amorphous HfO2 with 6.7 OH/nm², reaction O-H* + MoO2Cl2 → O-MoO2Cl* + HCl at a full inhibitor layer of 3-hexyne (bound by hexyne + H* → C6H11*; 2.5 per nm²), less one molecule per cell,, 1.19 nm² cell, gas at 10 Pa / transition-state theory on HSE06-D3(BJ)//r2SCAN+rVV10 (remark: not checked against measurements; one patch of a glass that a learned potential made; with estimated vibrations) / Arrhenius activation energy of desorption of the gaseous product (400 °C): 0.52 eV / log10 of the rate constant of desorption of the gaseous product in s⁻¹ (400 °C): 11.8
methylated a-SiO2 (SiOCH model) with 2.8 Si-CH3 and 1.4 OH per nm², reaction O-H* + Ir(MeCp)(chd) → O-Ir(chd)* + MeCpH (Ir(MeCp)(chd) = (1,3-cyclohexadiene)(methylcyclopentadienyl)iridium), 1.45 nm² cell, gas at 10 Pa / transition-state theory on ωB97M-V//r2SCAN+rVV10 (remark: not checked against measurements; one patch of a glass that a learned potential made; the slab may have a lower form) / Arrhenius activation energy of desorption of the gaseous product (250 °C): 1.20 eV / log10 of the rate constant of desorption of the gaseous product in s⁻¹ (250 °C): 6.8